Formula & Space group & Case & Functional & Remark & Result \\
\hline
a single H adatom on bare InAs(110) & - & - & transition-state theory on HSE06//r2SCAN+rVV10 with r2SCAN+rVV10's prefactor & the same calculation in r2SCAN+rVV10 missed its lab check on barriers & rate per path of hopping in the easiest direction (25 °C) 0.0068 s⁻¹; rate per path of hopping in the easiest direction (100 °C) 8.3 s⁻¹; rate per path of hopping in the easiest direction (250 °C) 29000 s⁻¹; rate per path of hopping in the easiest direction (400 °C) 2.7e+06 s⁻¹ \\
surface-hydroxylated anatase TiO2(001) (4.7 OH_t/nm²) & - & surface Ti atom (bonded to 4 O, and to S of the adsorbate; 1.5 Å below the adsorbate-free surface's top heavy atom) beside the adsorbed product of the step OH* + H2S → SH* + H2O, adsorbate coverage of 0.78 per nm² & HSE06 ΔSCF on r2SCAN+rVV10 geometries & its lab check passed, but had no case like this; the real surface's full reconstruction is left out; its calibration, in a metal, may not carry over; the product may have lower forms; less sure for a transition metal in a compound & core-level Ti 2p3/2 binding energy (from the vacuum level of the adsorbate-free surface, calibrated to one measured line) 463.16 eV \\
amorphous mixed oxide of indium, gallium and zinc in the atomic proportions 5:1:6 & - & O atom (bonded to 4 In; 3.51 Å from the defect) at an O vacancy holding two H (charge +2; as one H on metal and a hydroxyl; the missing O was bonded to 2 In and 1 Ga; nearest metals Ga at 1.8 Å, In at 2.3 Å, In at 2.4 Å, Zn at 3.4 Å and Zn at 3.7 Å) & LAK on r2SCAN geometries & such values missed their lab check; a learned potential made the glass & quadrupole coupling C_Q of ¹⁷O 2.77 MHz \\
substitutional N on the O site near the interface of Al2O3 on GaN(0001) & - & N-face (000-1) GaN/a-Al2O3 interface 2, site 1.8 Å into the Al2O3, bonded to 3 Al & HSE06 hybrid DFT & one site in one model; includes a wider rearrangement of the stack; this method missed its lab check; includes rebonding & mass-weighted displacement ΔQ between the charge states (+2/0) 9.8 amu^½ Å \\
aqueous conversion of [Au(C2HO4)(H2O)3]²⁺ (square planar, singlet, ligand bound by 1 carboxyl O, protonated at carboxyl O) to [Au(C2HO4)(H2O)2]²⁺ (square planar, singlet, ligand bound by 2 carboxyl O, protonated at carboxyl O) & - & balanced by liquid water; ligand, in any protonation state: oxalate & PBE0-D3(BJ)/SMD//B3LYP-D4 with no outer waters & not checked against measurements & standard Gibbs energy change at 25 °C -4.2 kJ/mol \\
bare Ir(111) & - & band of the Ir-H stretch of IrH bonded to 9 Ir (one mode per cell) at the reacting site after the step H2O → OH* + H* (H2O dissociates at a bond to H), 1.0 nm² cell & DFT (PBEsol) & not checked against measurements; the product may have lower forms & infrared intensity (per cell, field normal to the surface) 2.6 km/mol \\
Zr diffusion along the coincidence interface of Mo(001) with TiN(001) & - & near-coincidence 8:9 cell, rotated through 45°, TiN layer under -0.7% and -0.7% in-plane strain & DFT (PBEsol) & the same calculation in r2SCAN missed its lab check; an idealized interface & segregation energy from its most stable site in bulk Mo (negative if bound) -1.47 eV \\
4H-SiC & P63mc & complex of a S atom occupying a C lattice site and a B atom occupying a C lattice site (S(C)–B(C)), 4H polytype, charge -1, on the C site with 4 Si at 1.88 to 1.90 Å and the C site with 4 Si at 1.89 Å, atom: S with 4 Si at 2.14 to 2.46 Å, part of the defect & HSE06 ΔSCF on r2SCAN geometries & such values missed their lab check, which had only other elements & core-level S 2p binding-energy shift (relative to S on C's site at charge +2) -1.94 eV \\
LaF3(0001) & - & ligand transfer F* + B(CH3)3 → CH3* + BF(CH3)2, which hands CH3 to a top La atom (originally bonded to 9 F), 1.33 nm² cell & rev-vdW-DF2//r2SCAN+rVV10 & r2SCAN+rVV10 missed its lab check on barriers; a higher saddle may lie on the way; a lower path may exist; the barrier may be largely the molecule's release from another site; the saddle covers only a later part of the step & activation barrier (from the adsorbed state) 1.93 eV; transition-state energy (relative to the separated reactants) 1.38 eV; overall barrier (largest rise from any state to a later one, desorption included) 1.94 eV \\
protonolysis reaction Co(CH2CHCH2)(CO)3 + CH3CH(CH3)OH → Co(CH3CH(CH3)O)(CO)3 + CH3CHCH2 in the gas phase & - & - & ωB97M-V//ωB97X-D3(BJ) & - & Eckart tunneling factor at the highest transition state (100 °C, triplet path) 2.7; Eckart tunneling factor at the highest transition state (200 °C, triplet path) 1.8; Eckart tunneling factor at the highest transition state (300 °C, triplet path) 1.5; Eckart tunneling factor at the highest transition state (400 °C, triplet path) 1.3 \\
gaseous 4-MeOC6H4NH2 & - & name: 4-methoxyaniline & G0W0@ωB97X-D3(BJ)//ωB97X-D3(BJ) & not checked against measurements & binding energy of occupied level 19 (counted from the highest, with levels of like energy grouped) 22.1 eV; binding energy of occupied level 20 (counted from the highest, with levels of like energy grouped) 23.5 eV; binding energy of occupied level 21 (counted from the highest, with levels of like energy grouped) 25.9 eV; binding energy of occupied level 22 (counted from the highest, with levels of like energy grouped) 28.3 eV; binding energy of occupied level 23 (counted from the highest, with levels of like energy grouped) 32.2 eV \\
amorphous InGaZnO4 with 6.9 OH/nm² & - & band of the Si-H stretch of SiH2 bonded to N and O (the higher in wavenumber of 2 such; one mode per cell) at the reacting site before the step O-H* + O-SiH2(NEt2)* → (O)2SiH2* + HNEt2 (earlier: SiH2(NEt2)2 binds at O-H and loses NEt2 as HNEt2), 1.2 nm² per periodic cell & rev-vdW-DF2 & one small patch, and a learned potential made the glass & mean length of the stretching bonds 1.496 Å \\
O vacancy close to the Si(110)/SiO2 interface & - & 5.0 Å into the amorphous SiO2 from interface 1, total charge 0, reaction: Si-Si + a free H atom → Si• + H-Si, or a bridge of H & HSE06 + transition-state theory with a kT/h prefactor & one path at one site in one model; not checked against measurements & log10 of the zero-point-corrected forward rate per second (at 125 °C) -2.8; log10 of the zero-point-corrected forward rate per second (at 400 °C) 3.8; log10 of the zero-point-corrected reverse rate per second (at 125 °C) -19.0; log10 of the zero-point-corrected reverse rate per second (at 400 °C) -5.7 \\
α-cristobalite SiO2(101) with a single-silanol surface concentration of 4.9 × 10¹⁴ cm⁻² & - & reaction O-Zr(C5H5)(NMe2)2* + H2 → O-ZrH(C5H5)(NMe2)* + HNMe2 (co-reactant's ligand exchange; following O-H* + ZrCp(NMe2)3 → O-Zr(C5H5)(NMe2)2* + HNMe2; the grafted Zr is bonded to one O of the surface), A_cell = 1.63 nm² & rev-vdW-DF2//r2SCAN+rVV10 & r2SCAN+rVV10 missed its lab check on barriers; other bonds change too & reverse barrier (from the adsorbed products) 0.93 eV \\
2H-AlN & - & complex of a vacancy on the Al sublattice and a Si atom occupying an Al lattice site (V(Al)–Si(Al)), total magnetic moment 2 μB for q = 0 and 1 μB for q = -1 & DD-r2SCAN & such values missed their lab check & emission width at 0 K (electron capture at charge 0) 0.55 eV; emission width at 0 K (hole capture at charge -1) 0.51 eV \\
H-terminated Ge(110) except at the reaction site & - & reaction F* + H* → HF(g) (recombinative desorption) at two bonded surface atoms (Ge-F and Sn-H), in-plane supercell area 1.36 nm² & transition-state theory on HSE06-D3(BJ)//r2SCAN+rVV10 & r2SCAN+rVV10 missed its lab check on barriers & log10 of the rate constant of crossing the barrier in s⁻¹ (300 °C) -4.4; log10 of the rate constant of crossing the barrier in s⁻¹ (400 °C) -1.8; log10 of the rate constant of crossing the barrier in s⁻¹ (500 °C) 0.1 \\
bare rutile-phase SnO2(110) slab & - & ligand transfer O* + COCl2 → O-COCl* + Cl*, which hands Cl to a top Sn atom (originally bonded to 5 O), 1.29 nm² slab cell & HSE06-D3(BJ)//r2SCAN+rVV10 & not checked against measurements; sensitive to the slab's thickness & adsorption energy before reaction (negative if bound) -1.29 eV; reaction energy (from the separated reactants to the product) -2.98 eV; reaction energy (from the separated reactants to the product, at the best site found) -3.12 eV \\
C2H2 adsorbed on Si/Ti-terminated C54-TiSi2(131) (axes a < b < c) & - & - & detailed balance with unit sticking on rev-vdW-DF2 & this method missed its lab check on binding energies & log10 of the desorption rate constant in s⁻¹ (200 °C) -12.8; log10 of the desorption rate constant in s⁻¹ (300 °C) -7.6; log10 of the desorption rate constant in s⁻¹ (400 °C) -3.9 \\
Nb & Im-3m & Co_Nb at the 1/2⟨111⟩ edge dislocation, b = 1/2⟨111⟩, line direction ⟨112⟩, slip plane (110), defect spacing of 8.0 Å along the line & RPBE on PBEsol geometries & the same calculation in r2SCAN missed its lab check in other metals & binding energy to the dislocation (positive if they attract) 0.65 eV \\
amorphous mixed oxide of indium, gallium and zinc in the atomic proportions 3:2:1 & - & O atom (bonded to 1 In and 2 Ga; 2.43 Å from the defect) at an O vacancy holding two H (charge +2; as one H on metal and a hydroxyl; the missing O was bonded to 1 In, 1 Ga and 1 Zn; nearest metals Zn at 1.9 Å, Ga at 1.9 Å, In at 2.3 Å, Ga at 3.3 Å and In at 3.7 Å) & LAK on r2SCAN geometries & such values missed their lab check; a learned potential made the glass & quadrupole coupling C_Q of ¹⁷O 5.31 MHz \\
gaseous MoCl5(SMe) & - & name: pentachloro(methanethiolato)molybdenum & ωB97M-V//ωB97X-D3(BJ) & not checked against measurements; spin-contaminated & vertical electron affinity 3.88 eV \\
zinc-blende ZnSe & F-43m & Ge on Zn's site, net spin 1 μB at charge +1 and 0 μB at charge 0 & HSE06 hybrid DFT & such barriers missed their lab check, and real ones can be far lower & Marcus capture barrier (electron capture at charge +1) 0.27 eV; classical capture barrier from the configuration-coordinate curves (hole capture at charge 0) 0.67 eV; Marcus capture barrier (hole capture at charge 0) 0.44 eV \\
clean m-HfO2(-111) & - & S atom (bonded to H and C, and to Hf of the surface; donating an H bond to O) of intact adsorbed BuSH, adsorbate coverage of 0.76 per nm² & r2SCAN ΔSCF on r2SCAN+rVV10 geometries & not checked against measurements & core-level S 2p3/2 binding-energy shift (relative to S bonded to H and C in gaseous BuSH) -0.63 eV; initial-state part of the S 2p3/2 shift (relative to S bonded to H and C in gaseous BuSH) 0.99 eV; final-state (screening) part of the S 2p3/2 shift (relative to S bonded to H and C in gaseous BuSH) -1.62 eV \\
near-interfacial H_i defect in an a-ZrO2/a-Al2O3 stack & - & distance to interface 2 = 0.3 Å, in a-Al2O3, CN(O) = 1 at q = +1, CN(Zr) = 2 at q = -1, EF - E_VBM(a-ZrO2) = 0, μ referenced to H2 molecules & r2SCAN meta-GGA & one site in one model; its depth differs with its charge; not checked against measurements & formation energy (charge +1) -2.23 eV \\
FeSi-type RuSi & - & Ag interstitial (Ag(i)) & r2SCAN meta-GGA & - & Bader charge of the Ag atom (defect charge -1) -1.19 e \\
the reaction NH2* + O* → NH* + OH* on Al-terminated Ni2Al3(10-11) & - & - & harmonic transition-state theory on optB88-vdW//rev-vdW-DF2 & the same calculation in rev-vdW-DF2 missed its lab check on barriers & log10 of the forward rate constant in s⁻¹ (200 °C, per site at unit coverages) 1.4; log10 of the forward rate constant in s⁻¹ (300 °C, per site at unit coverages) 3.4; log10 of the forward rate constant in s⁻¹ (400 °C, per site at unit coverages) 4.8; log10 of the backward rate constant in s⁻¹ (300 °C, per site at unit coverages) 9.3 \\
Si-Si bond oxidation by H2SO5 in water (silicon cluster model SiF3-SiH3) & - & 3 more explicit waters, c(etchant) = 1 mol/L, etchant preassembled, oxidation in multiple steps & ωB97M-V/SMD//B3LYP-D4 & this method missed its lab check & Gibbs energy barrier at 25 °C (largest rise from the reactants or any minimum reached first) 73.1 kJ/mol; log10 of the Eyring rate per bond in s⁻¹ (25 °C, 1 mol/L of preassociated etchant) 0.0 \\
manganese-doped zinc blende ZnO, 8.33 at.% on the cation sublattice & - & σ = 0, single SQS configuration, Zn44Mn4O48 & DFT-LDA & not checked against measurements; a structure has almost no gap, so the k-mesh may be too coarse & energy relative to the wurtzite phase 9.4 meV per formula unit \\
an O vacancy near the interface of HfO2/SiO2 on Si(110) & - & 0.9 Å into the amorphous HfO2 from interface 2, the first interface of SiO2 with HfO2, total charge +1, reaction: H in the O vacancy → the vacancy + H on a nearby anion & HISS & one path at one site in one model; the products have a lower arrangement; not checked against measurements & reverse barrier 1.54 eV; reaction energy (final less initial state) 1.84 eV \\
hydroxylated monoclinic ZrO2(-111) surface (4.5 bridging OH/nm²) & - & C atom (bonded to H, 2 C and Ru; one of 7 alike) of intact adsorbed Ru(EtCp)2, adsorbate coverage of 0.75 per nm² & HSE06 ΔSCF on r2SCAN+rVV10 geometries & not checked against measurements & core-level C 1s binding-energy shift (relative to C bonded to H, 2 C and Ru in gaseous Ru(EtCp)2, a mean over 7 such atoms) -0.45 eV \\
perovskite CaTiO3 with 2 Ba for Ca and 2 Zr for Ti in 8 formula units & - & one quasi-random cell, stress-free, space group Cc & r2SCAN+rVV10 & not checked against measurements & mean bond length of Ba 2.790 Å; shortest bond of Ba 2.571 Å; effective coordination number of Ba 10.4; largest displacement of Ba from its ideal site 0.08 Å; mean bond length of Ca 2.490 Å; shortest bond of Ca 2.311 Å \\
Sb2Te3 & - & antimony recoil atom, quintuple-layer tetradymite, 6 bonded Te, 140 atoms at 0 K with the r2SCAN+rVV10 lattice, PKA direction roughly 3° from [11-20], 43° from pointing at a bonded neighbour, its line passing 0.2 Å from the Sb atom 4.3 Å ahead, a single 7.57 eV recoil event & r2SCAN molecular dynamics & - & number of atoms left out of place (interstitial, shifted or on another element's site) 2; number of atoms that took a like atom's site 0.00; final distance of the struck atom from its site 2.6 Å \\